Task: estimate the HISS result for the (112̄0) surface plane of Sr₂AsCl in R3̄m, No. 166 (6.7 Å thick layer).
Answer: electron affinity 2.61 eV

Q: What does DFT (PBEsol) give for a (101)-cut slab of RbIF (thickness: approx. 8 Å, indexing: ordered cell, substitution: Na for outermost Rb)?
A: The electron affinity is 3.62 eV.

Task: estimate the HSE06 hybrid DFT result for the (1 0 0) surface plane of BaLi₂SiTe₄ in I4̄2m, No. 121 (3.7 Å thick layer).
Answer: electron affinity 3.40 eV

Task: estimate the HSE06 hybrid DFT result for the (010) surface of Cs2WO2F4 in C2/m (9.2 Å film).
Answer: electron affinity 2.83 eV

Task: estimate the DFT-LDA result for the (1 0 0) surface plane of ordered CuIn₀.₅Al₀.₅SSe in C2, No. 5 (11.0 Å thick layer).
Answer: electron affinity 3.96 eV

Task: estimate the r2SCAN+D3(BJ)-ATM result for O replacing S in a sheet of ordered MoS₀.₅SeTe₀.₅ (substitution level 1/6) (remark: doubtful).
Answer: electron affinity 4.09 eV

Q: What does HSE06+D3 give for a two-dimensional structure of TeO₃ in C2/m, No. 12 (number of layers: 1)?
A: The electron affinity is 5.98 eV.

Task: estimate the vdW-DF-cx result for the (1 1 0) surface plane of InTlF₃ in C2/m, No. 12 (4.2 Å thick layer).
Answer: electron affinity 3.19 eV

Task: estimate the HSE06 hybrid DFT result for the (1 0 0) surface plane of Ag₂KPSe₄ in I4̄2m, No. 121 (10.3 Å thick layer).
Answer: electron affinity 3.30 eV

Task: estimate the HSE06 hybrid DFT result for the (112̄0) surface plane of CdK₂Rb₂P₂ in R3̄m, No. 166 (11.6 Å thick layer).
Answer: electron affinity 1.85 eV

Q: What does HSE12 give for the (11-20) surface of Li6NCl3 in P-3m1 (3.6 Å film)?
A: The electron affinity is 1.61 eV.

Q: What does HSE06 hybrid DFT give for the (112̄0) surface plane of ordered Hg₀.₂₅Zn₀.₇₅S₀.₇₅Se₀.₂₅ in R3m, No. 160 (7.8 Å thick layer)?
A: The electron affinity is 3.85 eV.

Task: estimate the DFT-LDA result for the (112̄0) surface plane of Zn₄KP₃ in R3̄m, No. 166 (6.0 Å thick layer).
Answer: electron affinity 3.88 eV

Task: estimate the r2SCAN meta-GGA result for the (10-10) surface of Ga6P5As in P31m (11.6 Å film).
Answer: electron affinity 3.83 eV

Task: estimate the r2SCAN+D3(BJ)-ATM result for the (0 0 1) surface plane of MgSi₂O₅ in Cmcm, No. 63 (14.4 Å thick layer).
Answer: electron affinity 3.38 eV

Task: estimate the DFT (PBEsol) result for the (101̄1) surface plane of CoAs₂O₆ in P3̄1m, No. 162 (6.1 Å thick layer) (remark: not the ground state).
Answer: electron affinity 5.69 eV

Task: estimate the HSE06 hybrid DFT result for the (112̄0) surface plane of ordered Na₀.₅Li₀.₅TaS₂ in P3̄m1, No. 164 (8.3 Å thick layer).
Answer: electron affinity 3.32 eV

Q: What does SG4 give for the (001) surface of LiPoO2Br in P21/m (7.2 Å film)?
A: The electron affinity is 3.91 eV.

Q: What does r2SCAN+SOC give for the (1 0 0) surface plane of TiBa₂Se₄ in I4/mmm, No. 139 (4.9 Å thick layer)?
A: The electron affinity is 3.46 eV.

Q: What does DFT (PBEsol) give for the (112̄0) surface plane of AlRuLa₂O₆ in R3̄, No. 148 (5.5 Å thick layer)?
A: The electron affinity is 3.93 eV.

Task: estimate the HSE06 hybrid DFT result for the (100) surface of Al5P3Sb2 in Imm2 (8.1 Å film).
Answer: electron affinity 4.04 eV

Task: estimate the rev-vdW-DF2 result for a two-dimensional structure of NbTeI₃ in P2/c, No. 13 (number of layers: 1).
Answer: electron affinity 4.72 eV

Q: What does HISS give for the (010) surface of K2CdO2 in Pbcn (9.2 Å film)?
A: The electron affinity is 1.72 eV.

Task: estimate the r2SCAN meta-GGA result for the (0 1 0) surface plane of GaAgO₂ in Pna2₁, No. 33 (10.6 Å thick layer).
Answer: electron affinity 5.44 eV